Calculated properties

Task: estimate the r2SCAN result for Na₂Lu₄Si₈PN₁₇ (Cm).
Answer: clamped-ion permittivity ε∞ computed with the r2SCAN functional 4.42